Calculated properties

LDA on r2SCAN+rVV10 geometries run on zero-bias (short-circuit) capacitor with Pt(110) contacts on both sides of a P21/c Hf0.5Zr0.5O2(001) layer, 8 cation planes thick, ordered alloy, clamped to the polar phase's lattice, twofold axis a along the polar phase's long axis, fcc Pt strained to fit the film, abrupt single-domain model (remark: the same calculation in HSE06 missed its lab check; the electrode is strained by up to 5.7%; an electrode reconstructed) finished: electron injection barrier (average of top and bottom contacts) = 1.62 eV, (Φp,top + Φp,bottom)/2 = 2.12 eV
PBEsol with a finer k-mesh on r2SCAN+rVV10 geometries run on zero-bias MIM junction of FE HfO2(001) (Pca2_1) with Mo(110) on both sides, 8 cation planes thick, bcc Mo strained to fit the film, abrupt single-domain model, polarization counted from cubic fluorite, with 1/2 O added for each outermost cation at its top interface, polarized toward the top interface (remark: the same calculation in HSE06 missed its lab check) finished: Schottky barrier for electrons ΦBn (P away from the contact) = 1.58 eV, electron injection barrier at the electrode to which the polarization points = 1.43 eV, p-type Schottky barrier with polarisation pointing away from the interface = 2.79 eV, EF − EV at the interface that the polarisation points towards = 2.94 eV